Calculated properties

We ran DFT-LDA on 4H-germanium carbide ((0001)-plane biaxial strain: +2%) and found that its calculated smallest direct gap is 3.200 eV.